When PbF4 (I-43m) is calculated with LDA (VWN), the calculated electronic band gap is 0.5 eV.

When trigonal W3S2Se4 (P3m1, No. 156) (+1.5% [11-20] uniaxial strain) is calculated with HSE06+D3, the calculated electronic band gap is 1.1 eV.

When hexagonal AlPtMg2 (P6_3/mmc, No. 194) is calculated with EAM (force field), the single-crystal elastic constant C44 is 21.93 GPa, the Hill-averaged Poisson ratio is 0.381, the polycrystalline longitudinal sound velocity is 3.540 km s⁻¹, the v_t (polycrystal) is 1.552 km s⁻¹ and the θ_D from elastic constants is 191.9 K.

We ran SevenNet-l3i5 (machine-learned potential) on tetragonal AlHgZr2 (P4/mmm, No. 123) and found that its single-crystal elastic constant C44 is 49.23 GPa, its Hill-averaged Poisson ratio is 0.367, its polycrystalline longitudinal sound velocity is 4.206 km s⁻¹, its v_t (polycrystal) is 1.927 km s⁻¹ and its θ_D from elastic constants is 236.4 K.

When cubic In3ScN4 (Pm-3m, No. 221) is calculated with r²SCAN, the Hill-averaged Poisson ratio is 0.251, the polycrystalline longitudinal sound velocity is 6.791 km s⁻¹, the v_t (polycrystal) is 3.916 km s⁻¹ and the θ_D from elastic constants is 559.1 K.

We ran GGA-PBEsol on orthorhombic Sr3BaSeTe3 (Amm2, No. 38) (remark: doubtful) and found that its average electron effective mass is 0.35 m_0.

We ran MACE-MPA-0 (machine-learned potential) on orthorhombic BiIn2Sr2 (Cmmm, No. 65) (remark: doubtful: it relaxed to a cell whose proportions differ from the given one's by over 8%) and found that its shear modulus (VRH average) is 12.60 GPa, its Young's modulus E in the Hill approximation is 33.06 GPa, its Hill-averaged Poisson ratio is 0.312, its polycrystalline longitudinal sound velocity is 2.725 km s⁻¹, its v_t (polycrystal) is 1.426 km s⁻¹ and its θ_D from elastic constants is 148.2 K.

When tetragonal SrBaCl4 (P4/mmm, No. 123) is calculated with LDA, the V/N is 28 Å^3/atom.